Calculated properties

trigonal SnAl2Rh2 [No. 164] by GGA-PBEsol -> E_form -0.65 eV per atom
SO3 [P21/c], +2% uniaxial strain along [001] by r2SCAN+D3(BJ) -> calculated VBM–CBM gap 6.18 eV
rhombohedral GaNb2C [No. 166] by GGA-PBEsol -> calculated VBM–CBM gap 0.00 eV
tetragonal NiCoPt6Fe4 [No. 123], at p = 6 GPa by EAM (force field) -> V/N 12.5 Å³ per atom